First-principles data

According to DFT (r2SCAN), cadmium phosphite (space group R-3, #148) has a bulk elastic modulus of 67 GPa.
At the r2SCAN+rVV10 level, Ho1 Rb1 S2 (space group R-3m, #166) shows a bulk elastic modulus of 50 GPa.
According to r2SCAN+U, Mn2 O6 Sb1 V1 (space group P2<sub>1</sub>/c, #14) has a bulk elastic modulus of 187 GPa.
According to DFT (r2SCAN), Ag1 Al4 Ge2 La1 (space group R-3m, #166) has a bulk elastic modulus of 82 GPa.